{"formula": "gas-phase electron-impact dissociative ionization ReO₃H + e⁻ → O⁺ + ReO₂H + 2e⁻", "xc": "ωB97M-V//ωB97X-D3(BJ)", "remark": "not checked against measurements; a ground state's spin is unsure", "thermochemical threshold energy at 0 K [eV]": 20.27}
{"formula": "InGaZnO₄:Zr (R3m, 11.1% substitution on the Zn site, [Zr] = 1.4×10²¹ cm⁻³)", "case": "crystal with Ga and Zn in separate layers, periodic array of neutral dopants, at the undoped r2SCAN lattice, no spin-orbit coupling", "xc": "HSE06 on r2SCAN geometries", "remark": "not checked against measurements", "Fermi level above the conduction band edge [eV]": 1.939}